Computed values

Q: What does B3PW91 give for SnSSe (space group P63mc) (biaxial ε_∥ = -0.8%, (0001) plane)?
A: The calculated direct band gap is 2.020 eV.

Q: What does GGA-PBE give for SnTiPb2O6 (space group P4/mmm)?
A: The calculated direct band gap is 1.693 eV.

Task: estimate the GGA-PBE result for GeSiO4 (space group I-4) (-0.75% biaxial strain in the (110) plane).
Answer: calculated direct band gap 4.590 eV

Q: What does HSE06@PBE give for MgCd3Se4 (space group Amm2)?
A: The calculated direct band gap is 1.686 eV.

Task: estimate the GGA-PBEsol result for Sr2OBr2 (space group Cmmm).
Answer: calculated direct band gap 3.544 eV

Task: estimate the GW (G₀W₀@LDA) result for zinc-blende MgS.
Answer: calculated direct band gap 5.046 eV

Task: estimate the r2SCANh result for BiIn2GaO6 (space group R3).
Answer: calculated direct band gap 3.462 eV

Q: What does PBE0@PBE give for ZnMg2O3 (space group P-3m1) (biaxial ε_∥ = -1.2%, (0001) plane)?
A: The calculated direct band gap is 5.718 eV.

Q: What does GGA-PBEsol give for NbTaO5 (space group Pmn21) (biaxial ε_∥ = +0.75%, (010) plane)?
A: The calculated direct band gap is 2.630 eV.

Q: What does GGA-PBE give for TiSi3O8 (space group C2) (keeping the GeSi3O8 lattice)?
A: The calculated direct band gap is 4.644 eV.

Task: estimate the LDA result for AlInO3 (space group R3c).
Answer: calculated direct band gap 2.449 eV

Q: What does HSE06@PBE give for Sn2GeSi3N8 (space group Pm) (uniaxial [001] strain of -1.2%)?
A: The calculated direct band gap is 3.250 eV.